[r2SCAN] ordered MnS0.5Te0.5 (Pmn2_1, No. 31), pressurized to 1.5 GPa: lattice parameter along the a axis = 4.212 Å, lattice parameter b = 8.537 Å, cell length c = 5.829 Å, theoretical density = 4.271 g/cm^3, mean nearest-neighbour distance = 2.499 Å, average Mn-site bond length (4 nearest neighbors) = 2.584 Å
[HISS] NiGe2 (Pnnm): calculated band-gap energy = 0.00 eV
[rev-vdW-DF2] 3R-molybdenum diselenide, biaxial ε_∥ = +2.4%, (0001) plane: volume per atom = 21.2 Å3/atom
[r2SCAN] BaHBrCl (Pm, No. 6): volume per atom = 27.2 Å3/atom
[HISS] Al3CuNi2 (Imma): calculated band-gap energy = 0.00 eV
[r2SCAN] Na2BeI3Br (Cm, No. 8), in the BeAg2I3Br lattice (remark: without LO-TO splitting): ω_max(Γ) = 480 cm^-1
[PBEsol] Ga3InP3Sb (P3m1, No. 156) (remark: without LO-TO splitting): ω_max(Γ) = 362 cm^-1
[HSE06] In3Al2GaP5Bi (Cm): enthalpy of formation = -0.35 eV per atom